Calculated properties

## Ge3Si2C (space group P3m1), V_Ge^× center (next to 3 Ge and 1 Si), 24-atom cell, chemical potentials of the pure elements
DFT-r2SCAN results
formation energy: 1.9 eV

## HfZrSe4(11-20) (space group R-3m), 7.4 Å slab
DFT-PBEsol results
mean distance to the nearest neighbour: 2.622 Å
distance between the film's outermost nuclei: 5.329 Å
shortest distance between two atoms: 2.599 Å

## PdNiSi2(1 0 0) (space group Pmn2_1), 11.9 Å slab
DFT-PBEsol results
work function: 4.8 eV

## CoNiGeSi(0 1 0) (space group Pmc2_1), 17.7 Å slab
DFT-PBEsol results
work function: 4.4 eV